Computed values

We ran r²SCAN on an extra Sn atom in hydrogenated amorphous carbon (a-C:H) with 36% H (charge +1, mean over cells' lowest sites) (remark: this method missed its lab check; the glass is a bond-switching model; charge or spin leaves the guest in some cells) and found that its NN distance around Sn is 2.24 Å. When a surface O atom (bonded to H and Hf, and to Ti of the adsorbate; 0.3 Å below the adsorbate-free surface's top heavy atom) beside intact adsorbed Ti(OMe)4 on amorphous HfO2 with 6.7 OH per nm² (coverage 0.84 per nm²) is calculated with r2SCAN ΔSCF on r2SCAN+rVV10 geometries (remark: its lab check passed, but had no case like this; one small patch, and a learned potential made the glass; a bond of the surface opens), the BE(O 1s) relative to E_vac of the surface prior to adsorption (single-line experimental calibration) is 536.29 eV, the O 1s binding energy shift relative to the substrate peak is 1.94 eV, the initial-state contribution to the O 1s core-level shift relative to the substrate peak is 0.98 eV and the O 1s XPS shift due to final-state effects, measured from the substrate's own peak is 0.96 eV. When a C atom (in C2H5; bonded to 3 H and C) of reacted AlEt3 (split into C4H10AlCl (with Cl from the slab, with no bond to the surface) and C2H5 (on Si)) on Si0.5Ge0.5(100)-(2×1), with one Cl on each dimer atom (coverage 0.82 per nm²) is calculated with r2SCAN+rVV10 (remark: one random arrangement of the alloy; other products may be lower), the internuclear distance of the carbon-hydrogen bond is 1.09 Å, the C-C bond distance is 1.52 Å and the height relative to the topmost heavy atom of the surface before adsorption is 0.1 Å. When Li migration by the vacancy mechanism in RuSi (space group Pm-3m) (on Ru's site, paired with a vacancy of Ru) is calculated with RPBE on r2SCAN geometries (remark: the same calculation in r2SCAN missed its lab check; an upper bound; sensitive to the numerical settings), the extrinsic diffusion activation energy (fixed vacancy concentration) is 3.33 eV.